low-density a-InGaZnO4 model with ρ = 5.24 g·cm⁻³, O atom (neighbours Zn at 1.92 Å (which has 4 O), Zn at 2.00 Å (4 O), In at 2.21 Å (5 O), In at 2.23 Å (6 O)), quenched structure 5, no defects by LAK ΔSCF on r2SCAN geometries (remark: not checked against measurements; a learned potential made the glass) → O 1s core-level binding energy shift relative to the O average in the defect-free film -0.43 eV
H-covered Ru(0001) (θ = 1 ML, fcc sites), O atom (in CH3O; bonded to C, and to 3 Ru of the surface) of reacted HCHO (turned into CH3O (with H from the slab, on Ru)), adsorption density 0.99 nm⁻² by PBEsol ΔSCF on r2SCAN+rVV10 geometries (remark: not checked against measurements; other products may be lower) → O 1s BE shift (after adding the work function of the surface without adsorbates, reference: O attached to C in HCHO vapor) -2.92 eV
(001) silicon with HfO2 over an interlayer of SiO2, O atom (bonded to 3 Hf at 1.97 to 2.27 Å; 3.6 Å into the amorphous HfO2 from the SiO2/HfO2 interface nearest the channel's lower face) in a stack by HSE06 ΔSCF (remark: atoms' shifts narrowly missed their lab check; one small model of the interface; includes this model's interface dipole) → O 1s binding energy shift with respect to the average peak position within the amorphous SiO2 on the upper surface of the channel -1.31 eV
a-Al2O3/a-InGa3Zn2O8 stack, O atom (bonded to 1 H at 0.98 Å, 1 Ga at 1.84 Å and 1 Zn at 1.99 Å; bonded to the added H; 1.7 Å into the amorphous InGa3Zn2O8 from the interface) at a Ga vacancy with added 2 H (charge -1; 2.4 Å into the amorphous InGa3Zn2O8 from the interface) in a stack by HSE06 ΔSCF (remark: atoms' shifts narrowly missed their lab check; one small model of the interface; includes a wider rearrangement of the stack) → O 1s chemical shift from the average binding energy in the bulk-like region of the amorphous InGa3Zn2O8 in the absence of the defect 0.30 eV
α-cristobalite SiO2 (101) with silanol number α_OH = 4.9 nm⁻² (single silanols), O atom (in Cl3GeH2HfO3; bonded to Ge and Hf) of the adsorbed product of the step Ge-O-H* + HfCl4 → Ge-O-HfCl3* + HCl (earlier: GeCl4 binds at O-H and loses Cl as HCl, then H2O replaces the grafted group's Cl with OH, releasing HCl (three times)), adsorption density 0.61 nm⁻² by r2SCAN ΔSCF on r2SCAN+rVV10 geometries (remark: not checked against measurements; the product may have lower forms) → shift in O 1s core ionisation energy relative to oxygen attached to 2 H in H2O gas -2.93 eV, O 1s XPS shift due to initial-state effects, relative to O with 2 bonded H neighbors in H2O vapor 0.44 eV, core-hole screening part of the O 1s CLS relative to O coordinated to 2 H in an isolated H2O molecule -3.37 eV
non-crystalline In-Zn oxide of metal composition In:Zn = 2:1, O atom (of a hydroxyl; neighbours Zn at 2.14 Å (which has 5 O), In at 2.17 Å (6 O), In at 2.22 Å (6 O); H at 0.980 Å; 0.98 Å from the defect) at interstitial H (charge +1; as a hydroxyl; nearest metals In at 2.6 Å, In at 2.6 Å, Zn at 2.7 Å, Zn at 2.8 Å and Zn at 3.0 Å) by HSE06 ΔSCF on r2SCAN geometries (remark: a learned potential made the glass; includes a lasting rearrangement of the glass; without the cell's charged background, about 0.2 eV higher per unit of positive charge) → O 1s core-level binding energy shift relative to the O average in the defect-free film 1.89 eV
Mo(110) surface with a 1/2 ML (2×1) oxygen overlayer in threefold sites, O atom (bonded to C; O-C 1.14 Å; one of 3 alike) of intact adsorbed Mo(CO)6, adsorption density 0.89 nm⁻² by PBEsol ΔSCF on r2SCAN+rVV10 geometries (remark: not checked against measurements; at best metastable, as a reacted form is lower) → core-level shift (CLS) of O 1s, after addition of the surface's pre-adsorption work function, with respect to O bound to C in the free hexacarbonylmolybdenum(0) molecule -1.86 eV
amorphous mixed oxide of indium, gallium and zinc in the atomic proportions 10:1:1, O atom (of a hydroxyl; neighbours In at 2.12 Å (which has 6 O), In at 2.27 Å (5 O), In at 2.31 Å (6 O); H at 1.002 Å; 1.0 Å from the defect) at interstitial H (charge +1; as a hydroxyl; nearest metals In at 2.7 Å, In at 2.7 Å, In at 2.8 Å, In at 2.8 Å and In at 2.9 Å) by r2SCAN ΔSCF (remark: a learned potential made the glass; without the cell's charged background, about 0.2 eV higher per unit of positive charge) → O 1s core-level binding energy shift relative to the O average in the defect-free film 1.66 eV
tetragonal SnO, fluorine substitutional on oxygen (F_{O}), charge +1, atom: O with 4 Sn at 2.15 to 2.26 Å, 3.9 Å from the defect by HSE06 ΔSCF on r2SCAN geometries (remark: such values missed their lab check) → O 1s binding energy shift with respect to the pristine bulk 0.34 eV
Si(100)-(2×1), with one H on each dimer atom, O atom (in Cl2HMoO; bonded to Mo) of reacted MoO2Cl2 (split into Cl2HMoO (with H from the slab, on Si) and O (on Si)), coverage 0.85 per nm² by HSE06 ΔSCF on r2SCAN+rVV10 geometries (remark: not checked against measurements; other products may be lower; less sure, as electrons probably drifted into a level that the hole pulls down) → O 1s binding energy shift relative to O bonded to Mo in gas-phase MoO2Cl2 -2.51 eV
SiO2 on (001) silicon (model 3), O atom (bonded to 2 Si at 1.60 Å with an angle of 162°; 3.2 Å from the defect's centre; 2.2 Å into the amorphous SiO2 from the interface) at a Si dangling bond (backed by three Si) with added F (charge 0; 0.1 Å into the Si from the interface) in a stack by PBEsol ΔSCF on HSE06 geometries (remark: atoms' shifts narrowly missed their lab check; one small model of the interface) → O 1s CLS vs. the same atom with the defect absent -0.10 eV, initial-state O 1s binding energy shift relative to the same atom in the defect-free structure -0.19 eV, final-state contribution to the O 1s core-level shift relative to the same atom without the defect 0.09 eV
monoclinic HfO2 [P21/c], tin substitutional on hafnium complexed with an aluminum substitutional on hafnium (Sn_{Hf}–Al_{Hf}), charge -3, atom: O with 1 Al at 1.84 Å, 1 Hf at 2.05 Å and 1 Sn at 2.21 Å, 1.8 Å from the defect by PBEsol ΔSCF on r2SCAN geometries (remark: such values missed their lab check) → O 1s binding energy shift with respect to the corresponding site in the pristine bulk -1.21 eV, O 1s BE shift referenced to the mean over O sites in the pristine host -1.45 eV